Simulation summary

1. the reaction Al(C2H5)2(EtCp)* → Al(C2H5)(EtCp)* + C2H5* on Al-terminated RuAl(100): harmonic transition-state theory on optB88-vdW//rev-vdW-DF2 (remark: the same calculation in rev-vdW-DF2 missed its lab check on barriers; an adsorbate's ring lies on the surface, and has nearly left its metal) log10 of the rate constant of the forward reaction in s⁻¹ at 200 °C 6.1, log10 of the rate constant of the forward reaction in s⁻¹ at 300 °C 7.4, log10 of the rate constant of the forward reaction in s⁻¹ at 400 °C 8.4
2. cleavage of SiH2Cl2* into SiHCl2* and H* on CoSi(100) with Co/Si termination and 1.9 preadsorbed EtCp per nm², 1.56 nm² cell: rev-vdW-DF2 (remark: this method missed its lab check on clean surfaces' barriers) reverse reaction barrier with respect to separately adsorbed products 0.05 eV, transition-state energy relative to the gas-phase reactant -1.54 eV
3. Ti(N(CH3)2)2Cl2 adsorbed on Si-terminated C54-TiSi2(111) precovered with 8.8 Si per nm², 1.82 nm² cell: rev-vdW-DF2 (remark: this method missed its lab check on clean surfaces; the search may have missed a lower arrangement of the layer) adsorption energy, with more negative values meaning stronger binding -0.85 eV
4. amorphous ternary oxide containing indium and gallium in a mole ratio of 2 to 1, O atom (neighbours Ga at 1.84 Å (which has 4 O), Ga at 1.86 Å (5 O), In at 2.05 Å (6 O); 3.53 Å from the defect) at an O vacancy with one H 4.3 Å away (charge -1; as H on metal; the missing O was bonded to 2 In and 1 Ga; the metals nearest to the vacant site are In at 1.8 Å, In at 2.0 Å, In at 2.2 Å, In at 2.3 Å and In at 3.8 Å): LAK on r2SCAN geometries (remark: such values missed their lab check; a learned potential made the glass; it may ionize in a larger cell; metals trap two of the electrons, and in HSE06 such forms are almost never as stable as charge +1) ¹⁷O quadrupolar coupling constant C_Q 4.29 MHz, EFG tensor asymmetry 0.47
5. wurtzite gallium nitride in P6_3mc, hexagonal, Au on the Ga site, charge -1, spin 1/2, about C3v symmetry, nucleus: Ga with 4 N at 1.95 to 1.96 Å, 5.15 Å from the atom with the most spin: r2SCAN on HSE06 geometries (remark: the isotropic part lacks core polarization; in a test radical the isotropic part was over 25% off the all-electron value) isotropic hf interaction constant a of ⁶⁹Ga 26.4 MHz, axial hyperfine coupling constant b of ⁶⁹Ga (with A∥ = a + 2b) 1.86 MHz
6. θ-tantalum nitride, Au on the Ta site next to a Ta vacancy, in the lowest form on its migration path: PBEsol (remark: a rival form or path lies close; not checked against measurements) Ω_rel -0.4 Å³
7. cubic Y2O3 in Ia-3, Si on Y's site next to a vacancy of O, charge -1, on the Y site with 6 O at 2.25 to 2.33 Å: r2SCAN Bader charge of one O atom 2.2 Å from the defect center -1.59 e, Bader charge of one O atom 2.3 Å from the defect center -1.58 e, ⟨q_Bader⟩ over 2 O atoms at 2.9 Å from the defect centre -1.44 e, Bader charge of one Y atom 3.0 Å from the defect center 2.05 e, ⟨q_Bader⟩ over 2 Y atoms at 3.1 Å from the defect centre 2.10 e, Bader charge of one O atom 3.5 Å from the defect center -1.46 e
8. Ga2O3 in the amorphous phase, Ga atom (with a share of the trapped electrons; neighbours O at 1.90, 1.93 and 1.97 Å; nearest metal Ga at 2.50 Å; 1.87 Å from the defect) at an O vacancy holding one H (charge -1; as H on metal; the missing O was bonded to 3 Ga; nearest metals Ga at 1.7 Å, Ga at 1.9 Å, Ga at 2.1 Å, Ga at 3.1 Å and Ga at 3.3 Å): r2SCAN (remark: such values missed their lab check; a learned potential made the glass; metals trap two of the electrons; includes a lasting rearrangement of the glass) C_Q(⁷¹Ga) -27.0 MHz, EFG tensor asymmetry 0.43
9. amorphous SiO2 with 4.1 F/nm², etch step (*O)SiF3 + Cl(g) → *O• + SiClF3(g) (Cl• breaking the last Si-O back bond, from the Si side; once the site has reacted with 2 HF), at a site where one Si atom starts bonded to F at 1.56, F at 1.57, F at 1.57, O at 1.60 Å, 1.45 nm² cell: r2SCAN+rVV10 (remark: not checked against measurements; one patch of a glass that a learned potential made; one site of one small amorphous model; the surface is metastable, as it has a lower form; without the halogen atom's spin-orbit coupling) E_ads of the reactant prior to reaction (more negative = stronger binding) -0.29 eV, reaction energy at infinite separation of both reactants and products 1.46 eV, energy of the adsorbed products relative to the separated reactants, before desorption 0.91 eV
10. amorphous GeSe2, reaction Ge-Se + H2S → Ge-SH + H-Se of one molecule with one Ge-Se bond, at one 2.39 Å bond picked as typical, with the attacked Ge bonded to 4 Se, and the leaving Se to 2 Ge at an angle of 80° to the bond: r2SCAN+rVV10 (remark: this method missed its lab check on reaction energies; a learned potential made the glass) energy of reaction from the separated gas molecule and glass, negative when energetically favored 0.39 eV
11. sphalerite-type cadmium telluride, Ge on the Cd site, net spin 0 μB at charge +2 and 1 μB at charge +1: DD-r2SCAN (remark: such values missed their lab check) energy released on relaxing charge state +2 from the equilibrium geometry of charge state +1 to its own 0.37 eV, Huang–Rhys factor in charge state +2, starting from the geometry of charge state +1 26, effective phonon energy ħΩ in charge state +2, along the +2/+1 configuration coordinate 14 meV, energy released on relaxing charge state +1 from the equilibrium geometry of charge state +2 to its own 0.41 eV, Huang–Rhys factor in charge state +1, starting from the geometry of charge state +2 30, effective phonon energy ħΩ in charge state +1, along the +2/+1 configuration coordinate 13 meV
12. protolytic ligand substitution of Co(CH2CHCH2)(CO)3(g) with (CH3)2NNH2(g) that produces Co(CH3N(CH3)NH)(CO)3(g) and releases CH3CHCH2(g): PW6B95-D3(BJ)//ωB97X-D3(BJ) (remark: the same calculation in ωB97M-V missed its lab check on activation energies) ΔH‡ (298 K, singlet path, vs. separated reactants) 94.3 kJ mol⁻¹
13. BN in F-43m, Si on B's site next to Si on B's site, in its lowest form at each charge: HSE06 (remark: not checked against measurements) ΔE_f (q = 0) at a hydrostatic volume change ΔV/V_0 = -1.5% 553 meV, ΔE_f (q = 0) at a hydrostatic volume change ΔV/V_0 = +1.5% -538 meV, E_f(ε) − E_f(0) for charge state q = 0, biaxial strain ε = -2% in the (001) plane, most favorable orientation 1046 meV, E_f(ε) − E_f(0) for charge state q = 0, biaxial strain ε = +2% in the (001) plane, most favorable orientation -1166 meV, strain-induced shift in formation energy for the lowest-energy defect orientation, uniaxial stress along [110], -1% strain, q = 0 198 meV, strain-induced shift in formation energy for the lowest-energy defect orientation, uniaxial stress along [110], +1% strain, q = 0 -323 meV
14. one Br atom on free-standing graphene with a divacancy whose 4 rim atoms are replaced by N: transition-state theory on r2SCAN+rVV10 (remark: not checked against measurements; the atom probably desorbs more easily than it passes; rough, by a factor of ten or more; no tunnelling) log10 k (k in s⁻¹) for crossing the sheet's penetration barrier at 25 °C, starting from the landing site -47.1, lg A for crossing the sheet from the landing state, 25 °C, A in s⁻¹ 11.0, log10 k (k in s⁻¹) for crossing the sheet's penetration barrier at 400 °C, starting from the landing site -14.7, lg A for crossing the sheet from the landing state, 400 °C, A in s⁻¹ 11.1
15. amorphous In-Ga oxide (In:Ga = 1:1), O atom (neighbours Ga at 1.88 Å (which has 4 O), In at 2.08 Å (4 O), In at 2.13 Å (4 O); 2.35 Å from the defect) at an O vacancy (charge 0; the missing O was bonded to 3 In and 1 Ga; nearest metals In at 1.6 Å, In at 2.0 Å, Ga at 2.4 Å, In at 2.4 Å and In at 3.7 Å), 1 eV broadening, energy scale calibrated to ZnO's measured peak: r2SCAN with a full core hole (remark: not checked against measurements; a learned potential made the glass) absolute height of the 1st of 2 peaks in the oxygen K-edge absorption spectrum 0.95 Mb, O K-edge absorption cross section at the 2nd of 2 peaks 0.76 Mb
16. a free-standing (101) film of 6 cation layers cut from tetragonal (P42/nmc) ZrO2, indexed on a 3.6 × 3.6 × 5.2 Å cell, with 2 H2O taken up on each face, doped with 2 N for O and 1 O vacancy per 45 Å² cell, dopants in the second cation layer: r2SCAN+rVV10 (remark: not checked against measurements; includes a lasting rearrangement of the host; sensitive to the arrangement of H; the k-mesh can miss a band edge) ionisation energy at the face closer to the dopants 5.84 eV, ionization energy at the surface far from the dopants 6.37 eV, electron affinity of the surface near the dopants 1.97 eV, χ (surface far from the dopants) 2.50 eV, calculated bandgap energy (counting any surface states) 3.87 eV